DFT results

Within HSE06 on r2SCAN geometries, an O atom (bonded to 2 Ga and 1 Zn; 2.58 Å from the defect) at an O vacancy (charge +2; the missing O was bonded to 2 In and 1 Ga; nearest metals In at 2.2 Å, Ga at 2.3 Å, Zn at 2.8 Å and In at 3.3 Å) in low-density amorphous InGaZnO₄ (4.75 g/cm³) (remark: such values missed their lab check; a learned potential made the glass; includes a lasting rearrangement of the glass) is found to have a C_Q (e²qQ/h) of ¹⁷O of 5.56 MHz.